DFT results

Formula; Space group; Case; Theory; Remark; Result
ligand-transfer intermediate in the gas-phase reaction TaCl5 + Al(C2H5)3 → Ta(C2H5)Cl4 + Al(C2H5)2Cl; -; S = 0, new bonds formed and old bonds not yet broken; PW6B95-D3(BJ)//ωB97X-D3(BJ); not checked against measurements; enthalpy at 298 K relative to the separated reactants -95.0 kJ/mol
cubic Mo; No. 229; unsupported nanowire of diameter 2.11 nm with its axis along [111], made, 61-atom repeat unit; r²SCAN; not checked against measurements; "excess energy over the bulk crystal (0 K) 0.590 eV/atom; excess energy per nominal surface area (0 K) 3.18 J/m²"
Al vacancy on Al/Au-terminated fluorite AuAl2(110); -; unreconstructed surface; GGA-PBEsol; "the same calculation in r2SCAN missed its lab check on pure metals' adatoms; this ideal face wouldn't be stable in equilibrium"; "migration barrier (along [-110]) 0.53 eV; activation energy of diffusion, formation plus migration (along [-110], stoichiometric crystal at 300 °C) 1.25 eV; migration barrier (across [-110]) 0.53 eV; activation energy of diffusion, formation plus migration (across [-110], stoichiometric crystal at 300 °C) 1.25 eV"
Al0.75Sc0.25N with 25% cation-site Ga doping in the layered-hexagonal (h-BN-type) phase, layers held planar; -; unstressed, disorder represented by a single Al24Sc12Ga12N48 quasirandom cell; r²SCAN+rVV10; -; "effective coordination number of N 4.4; mean bond length of N 2.005 Å"
a free-standing (112) film of 8 cation layers cut from tetragonal (P42/nmc) Hf0.5Zr0.5O2; -; indexed on a 3.6 × 3.6 × 5.2 Å cell, Hf and Zr in alternate planes, with 2 H2O taken up on each face per 37 Å² cell; r²SCAN on r²SCAN+rVV10 geometries; "the same calculation in r2SCAN+rVV10 missed its lab check; it may have no barrier to the lower form; only metastable"; surface energy (mean of both faces, relative to the crystal and free H2O at 0 K) 0.2 J/m2
low-density amorphous InGaZnO4 (5.53 g/cm³); -; "H atom (neighbours Ga at 1.63 Å (which has 3 O), In at 1.90 Å (4 O); nearest O at 2.64 and 2.70 Å) at an O vacancy holding one H (charge -1; as H on metal; the missing O was bonded to 1 In and 2 Ga; nearest metals Ga at 1.6 Å, In at 2.1 Å, Ga at 2.5 Å, Zn at 3.4 Å and In at 3.5 Å)"; r²SCAN; "such values missed their lab check, which had only other elements; a learned potential made the glass; metals trap two of the electrons, and in HSE06 such forms are almost never as stable as charge +1; includes a lasting rearrangement of the glass"; "quadrupole coupling C_Q of ²H 0.089 MHz; field-gradient asymmetry η 0.16"
addition reaction WOCl4 + HI → W(OH)Cl4I in the gas phase; -; -; transition-state theory with Eckart tunneling on r²SCAN-D4//ωB97X-D3(BJ); "not checked against measurements; may be far slower at low pressure"; "log10 of the rate constant in cm³ molecule⁻¹ s⁻¹ (100 °C, high-pressure limit) -24.4; log10 of the rate constant in cm³ molecule⁻¹ s⁻¹ (200 °C, high-pressure limit) -22.2; log10 of the rate constant in cm³ molecule⁻¹ s⁻¹ (300 °C, high-pressure limit) -20.6; log10 of the rate constant in cm³ molecule⁻¹ s⁻¹ (400 °C, high-pressure limit) -19.5"
tBuOH adsorbed on bare monoclinic HfO2(-111); -; coverage 0.76 per nm², reacted: split into C4H9O (on Hf) and H (on O), 1 O-H bond opened; r²SCAN+rVV10; other products may be lower; reactive adsorption energy from the gas (negative if exothermic) -1.98 eV